Computed values

Crystal & Symmetry & Case & Theory & Remark & Franck–Condon shift d_FC in charge state +5, from the geometry of charge state +4 [eV] & Huang–Rhys factor in charge state +5, starting from the geometry of charge state +4 & Effective mode energy in charge state +5, one-dimensional +5/+4 configuration coordinate [meV] & Franck–Condon shift d_FC in charge state +4, from the geometry of charge state +5 [eV] & Huang–Rhys factor in charge state +4, starting from the geometry of charge state +5 & Effective mode energy in charge state +4, one-dimensional +5/+4 configuration coordinate [meV] \\
\hline
monoclinic HfO2 & P21/c & O-site As, 4-coordinate O site, mean O–Hf bond length 2.20 Å, spin-only moments 0 μB (charge +5) and 1 μB (charge +4), charge +5 in a higher-lying local minimum & HISS & it has rearranged away from the named sites; one charge is never the lowest (negative U); an unsure charge correction; such values missed their lab check & 1.83 & 63 & 26 & 3.12 & 120 & 24 \\